Crystal & Space group & Case & Functional & Calculated band gap [eV] & measured \\
\hline
LuSbO4 & P2/c, no. 13 & - & LDA & 2.3 & - \\
RbLa2TlSe4 & P-6m2 & on the lattice of RbY2TlSe4 & HSE06 & 2.3 & - \\
Pt2CuAl2 & P3m1, no. 156 & using the Ni2CuAl2 cell parameters & r2SCAN & 0.0 & - \\
TiPdSi & P6_3mc, no. 186 & - & r2SCAN & 0.0 & - \\
Rb2InBi & Cmcm & on the lattice of Rb2AuBi & HSE06 & 0.0 & - \\
YbHgSn & P6_3mc, no. 186 & biaxially strained by -2% in the (0001) plane & WC & 0.0 & - \\
lithium selenogallate & P-4m2, no. 115 & - & HISS & 2.8 & LiGaSe2 (Pna21): band gap 3.57 eV \\
Ti3NbAl2C2 & P3m1 & - & HSE06 & 0.0 & - \\
La2Rh & R-3m & -2.4% biaxial strain in the (0001) plane & PBEsol & 0.0 & - \\
PbCd3Zn2Se6 & Cm, no. 8 & - & HISS & 2.3 & - \\
InGaAsBi & P3m1 & - & rMS-RPBEl & 0.0 & - \\
Sc3IrPt2 & C2/m & - & HSE06 & 0.0 & - \\